Formula, Symmetry, Case, Theory, Remark, Result
Pb2CGe, R3m, -, GGA-PBE, -, density of states within about 0.2 eV of the Fermi level 0.238 states/eV per atom
antiperovskite Fe3PdN, -, -, GGA-PBEsol, -, density of states within about 0.2 eV of the Fermi level 0.880 states/eV per atom; spin polarisation near the Fermi level -58.79 %; largest spin moment on one atom 2.504 μB
TiGe2, Immm, -, GGA-PBEsol, -, density of states within about 0.2 eV of the Fermi level 0.548 states/eV per atom; mean Fermi velocity 5.627 10⁵ m/s; energy relative to the Fddd structure 153.8 meV/atom
Pd3Au3Sn2, R-3m, on the lattice of Co3Au3Sn2, GGA-PBEsol, -, density of states within about 0.2 eV of the Fermi level 0.309 states/eV per atom
HfZrSn2Se8, -, "free-standing 2D crystal, -1.5% biaxial strain in its plane", rSCAN, doubtful, density of states within about 0.2 eV of the Fermi level 0.144 states/eV per atom
ordered CdS0.5Se0.5, R-3m, -, GGA-PBEsol, doubtful, density of states within about 0.2 eV of the Fermi level 0.129 states/eV per atom
B2 CoTi, -, -, r²SCAN, -, density of states within about 0.2 eV of the Fermi level 0.603 states/eV per atom; mean Fermi velocity 4.181 10⁵ m/s; spin polarisation near the Fermi level 64.86 %; largest spin moment on one atom 1.364 μB
TiNiGa, P-62m, -, GGA-PBE, -, density of states within about 0.2 eV of the Fermi level 0.584 states/eV per atom
LuTiAl2O6, P4/mmm, on the lattice of LuYAl2O6, GGA-PBEsol, -, density of states within about 0.2 eV of the Fermi level 0.305 states/eV per atom; spin polarisation near the Fermi level 99.97 %; largest spin moment on one atom 0.987 μB
MgSnS2, P4/mmm, -, revPBE+D3(BJ), -, density of states within about 0.2 eV of the Fermi level 0.059 states/eV per atom
HgZn2Se3, Immm, -, PBE+D3, -, density of states within about 0.2 eV of the Fermi level 0.387 states/eV per atom; shear modulus (Hill average) 28.37 GPa; Young's modulus (Hill average) 75.16 GPa
hexagonal VSi2, -, -, GGA-PBE, -, density of states within about 0.2 eV of the Fermi level 0.576 states/eV per atom
TaIrCo2, P4/mmm, -, DFT-LDA, -, density of states within about 0.2 eV of the Fermi level 0.812 states/eV per atom; mean Fermi velocity 3.222 10⁵ m/s
CoCuAl5, Cm, +2.4% uniaxial strain along [010], r²SCAN, -, "density of states within about 0.2 eV of the Fermi level 0.342 states/eV per atom; energy relative to the unstrained cell 5.391 meV/atom; uniaxial stress, positive in tension 4.934 GPa"
Hf2Au, I4/mmm, -, r²SCAN, -, density of states within about 0.2 eV of the Fermi level 0.308 states/eV per atom; mean Fermi velocity 5.511 10⁵ m/s
WTiS2Se2, P-6m2, on the lattice of WNbS2Se2, RPBE, -, density of states within about 0.2 eV of the Fermi level 0.199 states/eV per atom
NaCuF2, P4/mmm, -, DFT-LDA, doubtful, density of states within about 0.2 eV of the Fermi level 0.190 states/eV per atom
Sc2YGaAs4, Pmmm, at 5 GPa, GGA-PBEsol, -, density of states within about 0.2 eV of the Fermi level 0.215 states/eV per atom
Na2HgCl3, P-3m1, -, GGA-PBEsol, -, density of states within about 0.2 eV of the Fermi level 0.737 states/eV per atom
FeCo2Ni, Cmmm, -1.5% biaxial strain in the (001) plane, r²SCAN, -, density of states within about 0.2 eV of the Fermi level 0.797 states/eV per atom; mean Fermi velocity 3.372 10⁵ m/s; spin polarisation near the Fermi level -68.51 %; largest spin moment on one atom 2.866 μB
HfTi3N2, Amm2, +0.5% biaxial strain in the (010) plane, GGA-PBE, -, density of states within about 0.2 eV of the Fermi level 0.476 states/eV per atom
ordered Hf0.5Ti0.5Si2, Amm2, -1.5% biaxial strain in the (010) plane, GGA-PBE, -, "density of states within about 0.2 eV of the Fermi level 0.246 states/eV per atom; energy relative to the unstrained cell 5.523 meV/atom; mean in-plane stress, positive in tension -3.759 GPa"
Ir3Co7, P3m1, at 2.5 GPa, DFT-LDA, -, density of states within about 0.2 eV of the Fermi level 1.111 states/eV per atom; spin polarisation near the Fermi level -13.90 %; largest spin moment on one atom 1.585 μB
MoCuCo2, P4/mmm, on the lattice of TaCuCo2, GGA-PBEsol, -, density of states within about 0.2 eV of the Fermi level 1.181 states/eV per atom; mean Fermi velocity 2.452 10⁵ m/s; largest spin moment on one atom 0.000 μB
TiAl, P4/nmm, -, DFT-LDA, -, density of states within about 0.2 eV of the Fermi level 0.984 states/eV per atom; mean Fermi velocity 2.884 10⁵ m/s
NbPdGe, P4/nmm, -, GGA-PBEsol, -, density of states within about 0.2 eV of the Fermi level 0.670 states/eV per atom
In4GaAsSb4, R3m, -, GGA-PBE, -, density of states within about 0.2 eV of the Fermi level 0.042 states/eV per atom
IrCu3, I4/mmm, -, r²SCAN, -, density of states within about 0.2 eV of the Fermi level 0.718 states/eV per atom; mean Fermi velocity 2.472 10⁵ m/s
Zr3CN, R-3, -2% biaxial strain in the (0001) plane, DFT-LDA, -, density of states within about 0.2 eV of the Fermi level 0.687 states/eV per atom
ThHg2, P6_3/mmc, -, WC, -, density of states within about 0.2 eV of the Fermi level 0.412 states/eV per atom
Ca2P, R-3m, -, DFT-LDA, -, "density of states within about 0.2 eV of the Fermi level 0.655 states/eV per atom; mean Fermi velocity 2.755 10⁵ m/s; Drude plasma energy (mean over directions) 2.280 eV; Drude plasma energy (in the basal plane) 2.509 eV; Drude plasma energy (along c) 1.733 eV; resistivity times mean free path, ρλ (mean over directions) 32.61 10⁻¹⁶ Ω m²"
TaN, P6_3mc, -, r²SCAN, -, density of states within about 0.2 eV of the Fermi level 0.174 states/eV per atom